Calculations on a neutral missing C atom in orthorhombic Si3CGe2 in #44 (calculated in a cell of 30 atoms) with r²SCAN yield a density of states within about 0.4 eV of the Fermi energy of 0.131 states/eV per atom.
With PBEsol, we obtain for the (001) facet of tetragonal Fe3Co4 in #139 (film thickness 9.8 Å) an electron work function of 4.17 eV.
With PET-MAD-S 1.6+D3(BJ) (machine-learned potential), we obtain for monoclinic Cs2Tl3I4Br in #12 a cell volume per atom of 46.2 Å^3/atom.
Calculations on Li incorporated on the Al sublattice in 211 MAX phase Ti2AlC (1/8 substitution) with r²SCAN yield an a-axis lattice constant of 3.055 Å, a length of lattice vector c of 13.81 Å, an average distance from the impurity site to the 12 nearest atoms of 2.998 Å and a per-atom volume change ΔV/V_0 of 0.711 %.
Calculations on the (11-20) facet of trigonal Pt4Cu3Al3 in #156 (film thickness 4.2 Å) with r²SCAN yield a specific surface energy of 1.46 J/m^2.
Calculations on vanadium incorporated on the Sr sublattice in orthorhombic SrHfO3 in #62 (1/8 substitution) with r²SCAN yield a M_tot per cell of 3 μB and a largest local magnetic moment (spin contribution) of 2.360 μB.
Calculations on the (100) facet of tetragonal MgPd8 in #139 (film thickness 8.3 Å) with EAM (force field) yield a specific surface energy of 1.74 J/m^2.
Calculations on cubic BaSrCrNbO6 in #216 with MACE-MPA-0 (machine-learned potential) (remark: not the ground state) yield a B_0 of 158 GPa.